DFT results

tetragonal Fe4 Ir1 Ni1 Si2 (space group P-4m2, No. 115)
functional: PET-OMat-S (machine-learned potential)
single-crystal elastic constant C44: 103.8 GPa
Poisson's ratio (Voigt–Reuss–Hill average): 0.351
aggregate compressional wave velocity V_P: 5.652 km s⁻¹
S-wave velocity of the polycrystalline material: 2.711 km s⁻¹
Θ_D (elastic): 398.7 K

rhombohedral Ag2 Ga1 Pt1 Sc4 (space group R-3m, No. 166)
functional: PET-OMat-S (machine-learned potential)
single-crystal elastic constant C44: 31.46 GPa
Poisson's ratio (Voigt–Reuss–Hill average): 0.330
aggregate compressional wave velocity V_P: 4.409 km s⁻¹
S-wave velocity of the polycrystalline material: 2.221 km s⁻¹
Θ_D (elastic): 276.3 K

Mo3GaC2 (space group P63/mmc)
functional: SevenNet-0 (machine-learned potential)
single-crystal elastic constant C44: 59.38 GPa
Poisson's ratio (Voigt–Reuss–Hill average): 0.413
aggregate compressional wave velocity V_P: 5.938 km s⁻¹
S-wave velocity of the polycrystalline material: 2.290 km s⁻¹
Θ_D (elastic): 333.5 K

rhombohedral Cl6 Li1 Na1 Pb2 (space group R3, No. 146)
functional: MACE-MPA-0 (machine-learned potential)
single-crystal elastic constant C44: 9.14 GPa
Poisson's ratio (Voigt–Reuss–Hill average): 0.316
aggregate compressional wave velocity V_P: 2.649 km s⁻¹
S-wave velocity of the polycrystalline material: 1.375 km s⁻¹
Θ_D (elastic): 151.3 K

Li2CdGe (space group Fm-3m)
functional: DFT (LDA)
single-crystal elastic constant C44: 56.64 GPa
Poisson's ratio (Voigt–Reuss–Hill average): 0.283

tetragonal Ca1 N1 O2 V1 (space group I4/mcm, No. 140)
functional: PET-OMat-S (machine-learned potential)
single-crystal elastic constant C44: 109.6 GPa
Poisson's ratio (Voigt–Reuss–Hill average): 0.246
aggregate compressional wave velocity V_P: 8.857 km s⁻¹
S-wave velocity of the polycrystalline material: 5.142 km s⁻¹
Θ_D (elastic): 762.5 K

AlB2-type manganese diboride
functional: MACE-MPA-0 (machine-learned potential)
remark: not the ground state; doubtful: it relaxed to a cell whose proportions differ from the given one's by over 8%
single-crystal elastic constant C44: 191.7 GPa
Poisson's ratio (Voigt–Reuss–Hill average): 0.221
aggregate compressional wave velocity V_P: 8.936 km s⁻¹
S-wave velocity of the polycrystalline material: 5.350 km s⁻¹
Θ_D (elastic): 915.0 K
measured: Debye temperature 630 K (calorimetric, low temperature, acoustic modes only convention, low-temperature heat capacity)

Ti5Co7 (space group P-3m1)
functional: SevenNet-l3i5 (machine-learned potential)
single-crystal elastic constant C44: 29.51 GPa
Poisson's ratio (Voigt–Reuss–Hill average): 0.382
aggregate compressional wave velocity V_P: 6.037 km s⁻¹
S-wave velocity of the polycrystalline material: 2.638 km s⁻¹
Θ_D (elastic): 380.5 K

tetragonal Ag4 La5 Zn1 (space group P4/mmm, No. 123)
functional: PET-OMAD-S (machine-learned potential)
remark: doubtful: it relaxed to a cell whose proportions differ from the given one's by over 8%
single-crystal elastic constant C44: 20.12 GPa
Poisson's ratio (Voigt–Reuss–Hill average): 0.404

CdLa2MnO6 (space group R-3)
functional: MACE-MPA-0+D3(BJ) (machine-learned potential)
single-crystal elastic constant C44: 16.90 GPa
Poisson's ratio (Voigt–Reuss–Hill average): 0.423
aggregate compressional wave velocity V_P: 4.993 km s⁻¹
S-wave velocity of the polycrystalline material: 1.824 km s⁻¹
Θ_D (elastic): 261.8 K

tetragonal Al1 Be2 Cu1 Te4 (space group I-42m, No. 121)
functional: SevenNet-l3i5 (machine-learned potential)
single-crystal elastic constant C44: 32.45 GPa
Poisson's ratio (Voigt–Reuss–Hill average): 0.277
aggregate compressional wave velocity V_P: 3.971 km s⁻¹
S-wave velocity of the polycrystalline material: 2.205 km s⁻¹
Θ_D (elastic): 247.9 K

LaCo12B6 (space group R-3m)
functional: SevenNet-0 (machine-learned potential)
single-crystal elastic constant C44: 79.36 GPa
Poisson's ratio (Voigt–Reuss–Hill average): 0.325
aggregate compressional wave velocity V_P: 6.222 km s⁻¹
S-wave velocity of the polycrystalline material: 3.168 km s⁻¹
Θ_D (elastic): 488.3 K